Simulation summary

Si diffusion step along Si(0)-Si(II)-O at the Si(001)-SiO2 boundary (structure A, entry 38, 2.34 Å Si-Si bond, 143° Si-O-Si angle) by PET-MAD (a learned potential) → formation energy relative to the atom in crystalline Si 4.05 eV